Computed values

At the r²SCAN+rVV10 level, trigonal NbMo2Se2Te4 (#156) shows a formation energy of -0.52 eV/atom.

According to rev-vdW-DF2, trigonal ScHfSnN (#164) has a formation energy of -1.29 eV/atom.

According to DFT-r2SCAN, orthorhombic Ta2TiVC4 (#25) has a formation energy of -0.23 eV/atom.

At the DFT-HSE06 level, rhombohedral Ba2InBiO6 (#148) shows a formation energy of -1.92 eV/atom.